DFT results

1. Mg-doped Si₃Ge (P-4m2, 2.08% of Si sites substituted, 7.5×10²⁰ cm⁻³), long-range-ordered alloy, q = 0 dopant with periodic images, nearest neighbors 2 Si and 2 Ge, r2SCAN lattice of the undoped host, site point group mm2: DFT-r2SCAN (remark: not checked against measurements) mean nearest-neighbor distance of Mg 2.550 Å, shortest nearest-neighbor distance of Mg 2.545 Å, longest nearest-neighbor distance of Mg 2.556 Å, displacement of Mg from the lattice site 0.04 Å, mean nearest-neighbor distance of the replaced atom in the undoped host 2.379 Å, mean linear lattice strain if the cell were freed 0.266 %